Sn on Ga's site with added H near the interface of amorphous HfO2 on amorphous InGa3Zn2O8, 1.4 Å into the amorphous InGa3Zn2O8 from interface 1 by r2SCAN (remark: one site in one model; shallow levels aren't counted; the passivant doesn't stay bonded at the defect; includes a wider rearrangement of the stack) -> stable charge across the gap of amorphous InGa3Zn2O8 2 e
oxygen vacancy near the a-Al₂O₃/a-InGa₃Zn₂O₈ interface, site with 2 Al, 1 Ga and 1 In neighbors in amorphous Al₂O₃, 0.4 Å away from interface 2 by r2SCAN (remark: one site in one model; shallow levels aren't counted; includes a wider rearrangement of the stack; a lower structure may be missing) -> stable charge across the gap of amorphous InGa3Zn2O8 2 e